Simulation summary

[DFT-r2SCAN] Nb6GeSb in Pm-3, superlattice with 1/1 periodicity: density of electronic states g(E) within roughly 0.4 eV on either side of the Fermi level = 0.952 states/eV per atom
[LAK] MoRuCo in P63/mmc (remark: doubtful: the average over energy may be far from the value at the Fermi level itself, and can even change the other way): density of electronic states g(E) within roughly 0.4 eV on either side of the Fermi level = 0.672 states/eV per atom